DFT results

1. Fe8NiGa3 (C2), dopants far apart: r2SCAN meta-GGA DOS within ~0.4 eV of EF 0.593 states/eV per atom, spin polarisation in the vicinity of the Fermi level -41.72 %, total spin magnetic moment of the cell 41.06 μB, maximum spin magnetic moment on a single atom 2.736 μB
2. Se (P3121), substitutional beryllium (BeSe), dopant: Be, 11.1%: rev-vdW-DF2 mean distance between the dopant and its 2 nearest neighbours 2.222 Å, volume change per atom -4.121 %
3. Cu2CdSnS2Se2 (C2): HSE06 hybrid DFT (remark: doubtful) theoretical maximum gap around the Fermi energy 0.963 eV
4. Pd5CuAs (P4/mmm), germanium replacing arsenic (GeAs), sublattice concentration 1/4: DFT (PBEsol) ΔE_sub -0.10 eV
5. oP10-FeB4, copper replacing iron (CuFe), sublattice concentration 1/8: r2SCAN+rVV10 DOS within ~0.4 eV of EF 0.305 states/eV per atom
6. ordered Mg0.25Cd0.75TiN2 (P1): r2SCAN meta-GGA E_form -1.05 eV atom⁻¹
7. UGeTe (I4/mmm): HSE06 hybrid DFT (remark: doubtful: it includes the strain energy of another functional's geometry) E_form -0.94 eV atom⁻¹
8. Pb2AuI7 (P-1), neutral lead vacancy defect (VPb), pure-element reservoirs, 30-atom supercell: DFT-LDA (remark: doubtful: it includes the strain energy of another functional's geometry) E_form 2.93 eV
9. PdPtGe (I-4m2), (100) surface, 7.9 Å film: rVV10 (remark: doubtful: it includes the strain energy of another functional's geometry) E_surf 1.34 J/m^2
10. VPd14Ga (P4/mmm), neutral palladium vacancy defect (Va_Pd) (site 2 of 5), periodic cell with 32 atoms: r2SCAN meta-GGA (remark: doubtful) total spin magnetic moment of the cell 1.559 μB
11. ordered Mg0.125Zn0.875O (R3m), aluminum replacing zinc (AlZn) (site 1 of 7), sublattice concentration 1/21: HSE06 hybrid DFT theoretical ε(lowest unoccupied) − ε(highest occupied) 0.000 eV
12. Ni3InSnS2 (R-3m): HSE06 hybrid DFT DOS within ~0.4 eV of EF 0.277 states/eV per atom